[PBEsol] Al3MnTi4(421) (space group P4/mmm): surface energy = 2.11 J/m²
[r2SCAN] FeYC(102) (space group P42/mmc): surface energy = 1.58 J/m²